DFT results

lithium niobium oxide (LiNbO3) in R3c, decohesion between adjacent (10-11) planes, LiNbO3-type structure, a corrugated cut whose sides interlock by 0.60 Å, with O outermost on both sides
functional: r2SCAN+rVV10 on r2SCAN geometries
remark: not checked against measurements; this cut was chosen for its relaxed work, and a flat one may break fewer bonds
maximum traction under rigid separation (estimated at the r2SCAN peak-traction opening): 28.5 GPa

indium arsenide (InAs) in F-43m, decohesion between adjacent (111) planes, cut between atomic planes 2.65 Å apart, with In outermost on one side and As on the other
functional: PBEsol on rescaled r2SCAN geometries
remark: not checked against measurements
maximum traction under rigid separation (estimated at the r2SCAN peak-traction opening): 12.6 GPa